Calculated properties

Within r2SCAN, the (001) Zr2Ti2C3 surface (space group C2/m, monoclinic) (thickness t = 15.8 Å) is found to have a density of electronic states g(E) within roughly 0.2 eV on either side of the Fermi level of 0.573 states/eV per atom.